Computed values

Crystal; Space group; Method; Result
RhTi2Te4 (rhodium titanium telluride); C2/m; r2SCAN; N(EF) including spin-orbit coupling 0.47 per eV per atom
intermetallic Hf6PtSn; Pm-3; r2SCAN; N(EF) including spin-orbit coupling 1.00 per eV per atom
La6Sb3Se2S; C2/m; r2SCAN+rVV10; N(EF) including spin-orbit coupling 0.43 per eV per atom
BiNb2O6 (bismuth niobium oxide); C2/m; r2SCAN; N(EF) including spin-orbit coupling 0.23 per eV per atom
intermetallic NbRhIrPt; Pmmm; r2SCAN; "N(EF) including spin-orbit coupling 0.65 per eV per atom; cohesive energy Ec including the spin-orbit interaction 6.42 eV/atom"
Pa2ClF8; C2/m; r2SCAN; N(EF) including spin-orbit coupling 0.53 per eV per atom
intermetallic Sc3Ir; Pnma; r2SCAN; "N(EF) including spin-orbit coupling 0.49 per eV per atom; cohesive energy Ec including the spin-orbit interaction 5.27 eV/atom"
La5Pt; Cm; r2SCAN; "N(EF) including spin-orbit coupling 0.94 per eV per atom; cohesive energy Ec including the spin-orbit interaction 4.45 eV/atom"
intermetallic Au2TiGa; Fm-3m; r2SCAN; N(EF) including spin-orbit coupling 0.43 per eV per atom
intermetallic Sr2Ir2Zn; Immm; r2SCAN; N(EF) including spin-orbit coupling 0.51 per eV per atom
intermetallic HfZrTiRh; Imm2; r2SCAN; "N(EF) including spin-orbit coupling 0.77 per eV per atom; cohesive energy Ec including the spin-orbit interaction 5.82 eV/atom"
Ta3AsSe3; P63/m; r2SCAN; N(EF) including spin-orbit coupling 0.31 per eV per atom
Pu2TeF3; C2/m; r2SCAN; N(EF) including spin-orbit coupling 0.67 per eV per atom
intermetallic YZr2Sn; Cmcm; r2SCAN; N(EF) including spin-orbit coupling 0.48 per eV per atom
intermetallic Hf3Pd2PtGa3; P-6; r2SCAN; N(EF) including spin-orbit coupling 0.36 per eV per atom
intermetallic Y4Ru2Pt; R-3m; r2SCAN; "N(EF) including spin-orbit coupling 0.46 per eV per atom; cohesive energy Ec including the spin-orbit interaction 5.36 eV/atom"
Sc2HfTiN4; P2/m; r2SCAN; "N(EF) including spin-orbit coupling 0.28 per eV per atom; cohesive energy Ec including the spin-orbit interaction 6.81 eV/atom"
intermetallic YPd4AuAl2; I4/mmm; r2SCAN; N(EF) including spin-orbit coupling 0.22 per eV per atom
intermetallic CrFe14Ir; Cmmm; r2SCAN; "N(EF) including spin-orbit coupling 0.48 per eV per atom; cohesive energy Ec including the spin-orbit interaction 4.68 eV/atom"
intermetallic ThAu2Hg; Fm-3m; r2SCAN; N(EF) including spin-orbit coupling 0.49 per eV per atom
intermetallic Zr2Au; C2/m; r2SCAN; N(EF) including spin-orbit coupling 0.76 per eV per atom
intermetallic In5Ga2Bi4; P-1; r2SCAN+rVV10; N(EF) including spin-orbit coupling 0.36 per eV per atom
LiPdAu2O4 (lithium palladium gold oxide); C2/m; r2SCAN; N(EF) including spin-orbit coupling 0.36 per eV per atom
intermetallic In2Ga7Sn; Cmmm; r2SCAN; N(EF) including spin-orbit coupling 0.39 per eV per atom